Simulation summary

compound & symmetry & system & method & remark & result \\
\hline
VNbCSn & P$\bar{3}$m1 & $\mathrm{Zr_{V}}$, 1 in 8 & PBEsol & - & electronic DOS in a window of about ±0.4 eV centered on the Fermi energy 0.603 states/eV per atom \\
CsCl-type iron monosilicide & - & $\mathrm{Pb_{Si}}$, 1 in 16 & r²SCAN-L & doubtful: the average over energy may be far from the value at the Fermi level itself, and can even change the other way & electronic DOS in a window of about ±0.4 eV centered on the Fermi energy 0.537 states/eV per atom \\
NbPt12Al3 & P4/mmm & neutral Al vacancy (site 2 of 2), 32-atom cell & HISS & - & electronic DOS in a window of about ±0.4 eV centered on the Fermi energy 0.432 states/eV per atom \\
Sn$_5$Ge$_5$Si$_2$ & Pm & $\mathrm{Sb_{Ge}}$ (next to 2 Ge and 2 Sn), 1 in 10 & r2SCAN & - & electronic DOS in a window of about ±0.4 eV centered on the Fermi energy 0.173 states/eV per atom \\
MnFe$_3$Se$_4$ & P$\bar{4}$2m & $\mathrm{As_{Se}}$, 1 in 16 & r2SCAN & doubtful: the cells may be in different spin or electronic states, so their differences needn't come from the stated change & electronic DOS in a window of about ±0.4 eV centered on the Fermi energy 0.496 states/eV per atom; electron spin polarization in an energy window around E$_F$ 20.81 %; total spin magnetic moment of the cell 0.624 μB \\
Zr$_2$TiN & Immm & $\mathrm{H_{i}}$[0], 36-atom cell & HISS & - & electronic DOS in a window of about ±0.4 eV centered on the Fermi energy 0.399 states/eV per atom \\
Ni3Si & Pm-3m & Cu substituting for Ni, 1 in 24 & r2SCAN & - & electronic DOS in a window of about ±0.4 eV centered on the Fermi energy 0.520 states/eV per atom \\
Cs$_2$Cd$_2$AsBi & P4mm & $\mathrm{Cs_{i}}$[0], 24-atom cell & r2SCAN & - & electronic DOS in a window of about ±0.4 eV centered on the Fermi energy 0.173 states/eV per atom \\